Simulation summary

1. MgBe4SSe4 in R3m, #160: HSE06 hybrid DFT calculated band gap 2.96 eV
2. CaRu2BPb2 in P4/mmm, #123: HSEsol calculated band gap 0.00 eV
3. Al2Se3 in I41md: TASK calculated smallest direct gap 4.098 eV [experiment: Al2Se3 (defect wurtzite, P63mc): band gap = 3.1 eV (300 K)]
4. ZnSnO2 in Pmmn: DFT (PBEsol) calculated band gap 0.43 eV
5. Zr4AuHgC2 in P-6m2, #187: r2SCAN meta-GGA density of states within about 0.2 eV of the Fermi level 0.565 states/eV per atom
6. C7H3F2N in P21/m, #11: rVV10 (remark: doubtful) hole mass (harmonic mean over directions) 3.042 m_e
7. Ta3Zr3VBi2 in P-62m: DFT-LDA density of states within about 0.2 eV of the Fermi level 0.980 states/eV per atom
8. In3AlN2As2 in Pmm2, #25: r2SCAN meta-GGA lattice constant a 3.709 Å, lattice constant b 7.816 Å, lattice constant c 5.443 Å, density 5.781 g/cm³, mean distance to the nearest neighbour 2.218 Å
9. In5NSb4 in R3m: r2SCAN meta-GGA volume 31.2 Å³/atom
10. Ti5MoFe6 in Immm, +1.2% uniaxial strain along [100]: EAM (force field) energy relative to the unstrained cell 1.069 meV/atom, uniaxial stress, positive in tension 2.072 GPa
11. PbH4 in C2/c, #15: SCAN+rVV10 volume 14.8 Å³/atom
12. LaZrPd6 in P4/mmm, #123: WC (remark: doubtful: it includes the strain energy of another functional's geometry) formation energy -0.81 eV/atom